formula	symmetry	method	result
Au5Al4	Immm	r2SCAN	real part of the relative permittivity at 633 nm -15; imaginary part of the dielectric function at 633 nm 31
Al2Ga7Mg2	P-1, No. 2	r2SCAN	imaginary part of the interband dielectric function at 3 eV 14; imaginary part of the interband dielectric function at 5 eV 2.6
C11H10Cl2N2O9	P21212, No. 18	r²SCAN+rVV10	minimum hydrogen–nitrogen bond distance d_min 1.02 angstrom; minimum carbon–hydrogen bond distance d_min 1.08 angstrom; minimum carbon–oxygen bond distance d_min 1.22 angstrom; shortest C–C distance 1.38 angstrom; minimum oxygen–chlorine bond distance d_min 1.45 angstrom
Mg4Au2Ge	R-3m	r2SCAN	CIE L* 88; color coordinate a* -2; b* -4; chroma in the CIE L*a*b* colour space 4